Simulation summary

At the r²SCAN+rVV10 level, bis(ethylcyclopentadienyl)ruthenium adsorbed on a full inhibitor layer of pyridine (bound by pyridine → C5H4N* + H*; 2.0 per nm²) on amorphous MoO3 with 4.1 OH per nm² (a model of molybdenum's native oxide) (1.46 nm² cell) (remark: a structure isn't fully relaxed; one patch of a glass that a learned potential made) shows a minimum interatomic distance between Ru of the adsorbed molecule and H of the substrate surface of 2.50 Å, a height of the precursor's Ru relative to the undisturbed layer's topmost non-H atom of -0.1 Å and a Bader net charge of the adsorbate of 0.07 e.